| compound | functional | ΔEf [eV/atom] |
|---|---|---|
| corundum-type Mg4Ta2O9 | rVV10 | -3.04 |